Simulation summary

With MACE-MPA-0 (machine-learned potential), we obtain for In5GaP4Sb2 in C222, No. 21 (-0.5% uniaxial strain along [010]) a strain energy of 0.091 meV atom⁻¹ and an axial stress under uniaxial loading (tensile positive) of -0.199 GPa.